- monoclinic ordered TlI0.6Br0.4 (space group C2/m): r²SCAN+rVV10 shifted to the HSE06 gap refractive index extrapolated to infinite wavelength 2.33, electronic contribution to the dielectric constant 5.45, index of refraction n for 589 nm light 2.51, long-wavelength birefringence 0.017, Δn(589 nm) 0.021, absorption threshold for vertical transitions at α = 1 μm⁻¹ 2.68 eV
- trigonal KPbAlCl6 (space group P312): r²SCAN+rVV10 shifted to the HSE06 gap refractive index extrapolated to infinite wavelength 1.77, electronic contribution to the dielectric constant 3.14, index of refraction n for 589 nm light 1.81, long-wavelength birefringence 0.072, Δn(589 nm) 0.080, ν_d 30
- C12H18NiO4 (space group P-1): r²SCAN+rVV10 shifted to the HSE06 gap refractive index extrapolated to infinite wavelength 1.72, electronic contribution to the dielectric constant 2.95, index of refraction n for 589 nm light 1.75, long-wavelength birefringence 0.315, Δn(589 nm) 0.350, ν_d 27
- orthorhombic Te2SeO7 (space group Pmn21): r²SCAN+rVV10 shifted to the HSE06 gap refractive index extrapolated to infinite wavelength 2.00, electronic contribution to the dielectric constant 4.01, index of refraction n for 589 nm light 2.06, long-wavelength birefringence 0.056, Δn(589 nm) 0.059, ν_d 26